Calculated properties

SiH2I adsorbed on the Si-terminated NbSi2(10-12) surface pre-covered by 16.3 F nm⁻² (1.53 nm² cell) was studied in rev-vdW-DF2 (remark: the surface itself rearranges; the layer rearranges into a higher form than its reference, and a lower one may exist; an adsorbed state may be short-lived; the layer has a lower arrangement that the search missed; may include a further rebuilding of the surface), where its shortest bond from adsorbate Si to surface Si equals 2.38 Å, its Si-H bond length within the adsorbate equals 1.49 Å and its Si-I bond length within the adsorbate equals 2.44 Å.
Within rev-vdW-DF2, SiH3SiH2SiH2 on Co/Si-terminated CoSi(100) with 13.7 preadsorbed Si atoms per nm² (1.17 nm² cell) is found to have a shortest bond from adsorbate Si to surface Si of 2.35 Å, a Si-H bond length within the adsorbate of 1.50 Å and a Si-Si bond length within the adsorbate of 2.35 Å.
Within rev-vdW-DF2, SiH3SiH2 adsorbed on Ni/Si-terminated NiSi(111) precovered with 1.3 iPr-amd per nm² (1.54 nm² cell, iPr-amd: N,N'-diisopropylacetamidinate) is found to have a shortest bond from adsorbate Si to surface Si of 2.37 Å, a Si-H bond length within the adsorbate of 1.50 Å and a Si-Si bond length within the adsorbate of 2.35 Å.
SiH2Cl adsorbed on (112)-oriented, Si-terminated tetragonal WSi2 after predeposition of 14.5 Si atoms per nm² (1.24 nm² cell) was studied in rev-vdW-DF2 (remark: the surface itself rearranges; the search may have missed a lower arrangement of the layer), where its shortest bond from adsorbate Si to surface Si equals 2.35 Å, its Si-H bond length within the adsorbate equals 1.49 Å and its Si-Cl bond length within the adsorbate equals 2.08 Å.